| crystal | case | method | remark | ΔΔE_TS (covered − clean, each vs. gas phase) [eV] |
|---|---|---|---|---|
| CH$_3$CH$_2$OH* → CH$_3$CHOH* + H* on Mo(110) precovered with 4.5 N(CH$_3$)$_2$/nm² | supercell area of 1.12 nm² | r²SCAN+rVV10//rev-vdW-DF2 | the same calculation in rev-vdW-DF2 missed its lab check on clean surfaces' barriers; the layer rearranges into a higher form than its reference, and a lower one may exist; it binds differently on the clean surface | 0.78 |
| reaction CH$_3$OH* → CH$_2$OH* + H* on Ru(0001) precovered with 1.3 hfac per nm² | 1.59 nm² cell, hfac: hexafluoroacetylacetonate | RPBE//rev-vdW-DF2 | the clean surface's cell may differ in width | -0.10 |